MS-PBEl predicts that Ir3Rh3Pt2Al8 (Fmm2) (remark: doubtful: it includes the strain energy of another functional's geometry) has an energy relative to the composition-weighted average of Rh$_{3}$PtAl$_{4}$ and Ir$_{3}$PtAl$_{4}$ in their Pmmm forms of 0.513 meV atom⁻¹.